compound & space group & method & absorption cross-section at the first S K-edge peak with a full core hole [Mb] & energy of the first absorption maximum at the sulfur K edge in the full-core-hole (FCH) approximation [eV] & energy of the first inflection in the sulfur K-edge XANES in the full core-hole (FCH) approximation [eV] & photon energy of the most intense S 1s NEXAFS resonance with a full core hole [eV] \\
\hline
orthorhombic ZrSBr & Pmmn, No. 59 & r2SCAN, with a whole hole & 0.129 & 2473.0 & 2470.2 & 2478.4 \\